Computed values

- LaZrTaO6 (P42nm): GGA-PBEsol harmonic mean of the directional hole effective masses 4.574 m0
- TiN (R3m): HSEsol computed electronic band gap 0.00 eV; vs measured: TiN (phase not stated): band gap = 0 eV (metallic, no gap)
- ordered Sn$_{0.5}$Ge$_{0.5}$ (R$\bar{3}$m), at a pressure of 2 GPa: MS0 D(E) averaged from about 0.2 eV below to about 0.2 eV above E$_{F}$ 0.149 states/eV per atom
- cubic perovskite SrSiO$_{3}$, -1.5% [110] uniaxial strain: HSE computed minimum direct band gap 5.419 eV
- Y3Zn (P4/mmm): PET-OMat-S (machine-learned potential) lowest ω$_{opt}$(Γ) (< 0 if imaginary) 91.70 cm⁻¹
- Ca$_{2}$Cu$_{2}$BiAs (P$\bar{6}$m2): HSE formation energy -0.73 eV per atom
- Pb5Ge2Si3 (R3m), on the lattice of Sn5Ge2Si3: GGA-PBEsol (remark: doubtful) D(E) averaged from about 0.2 eV below to about 0.2 eV above E$_{F}$ 0.371 states/eV per atom
- CsNaCdSe2 (I-4m2): r²SCAN volume 31.0 Å³ per atom
- TaNi$_{6}$Tl (P4/mmm): HSE computed electronic band gap 0.00 eV
- Sr$_{3}$Ca$_{3}$SnS$_{8}$ (R$\bar{3}$m): GGA-PBEsol volume 25.5 Å³ per atom
- SnZrSe$_{3}$Te (P3m1): LDA formation energy -0.74 eV per atom
- wurtzite ZnTe (P63mc), +1.8% shear strain between [1-100] and [11-20]: Stillinger-Weber (force field) total energy per atom referenced to zero strain 0.583 meV per atom, stress in shear 0.366 GPa
- AlB$_{2}$P$_{3}$ (P3m1), at a pressure of 4 GPa: SOGGA volume 13.6 Å³ per atom
- TlInSe$_{2}$O$_{6}$F$_{2}$ (Pm): LDA computed electronic band gap 1.78 eV
- K3Ta2BiO9 (P-3m1), +0.75% biaxial strain in the (0001) plane: HISS computed minimum direct band gap 4.472 eV, total energy per atom referenced to zero strain 1.655 meV per atom, avg. in-plane stress (+ = tension) 2.721 GPa
- BaPt$_{4}$Cd (F$\bar{4}$3m), (001) in-plane biaxial strain of +1%: HSE volume 19.6 Å³ per atom